layer of atomically adsorbed oxygen on the (131) face of C54 TiSi2 terminated by Si and Ti (indexed with a < b < c), 1.11 nm² cell
functional: RPBE//rev-vdW-DF2
remark: not checked against measurements
average formation energy per adsorbate at a coverage of 0.9 nm⁻², relative to gas-phase O2: -3.85 eV
average formation energy per adsorbate at a coverage of 2.7 nm⁻², relative to gas-phase O2: -3.80 eV
average formation energy per adsorbate at a coverage of 5.4 nm⁻², relative to gas-phase O2: -3.61 eV

diamond cubic Si [Fd-3m], O on Si's site, neutral, O relaxed off the site, like an interstitial beside a vacancy
functional: DFT-PBEsol
remark: from a small supercell, whose images affect the defect strongly
d(O–Si) for the 2 closest Si neighboring O or its starting site: 1.70 angstrom
O–Si bond-stretching force constant k (2 closest Si among the neighbours of O and of its original site): 14.4 eV/Å²
distance r(O–Si) to the 3rd–4th nearest Si (counting atoms neighbouring O or its initial position): 2.95 angstrom
longitudinal spring constant between oxygen and its 3rd through 4th nearest silicon atoms among the neighbors of its relaxed and initial positions: 0.1 eV/Å²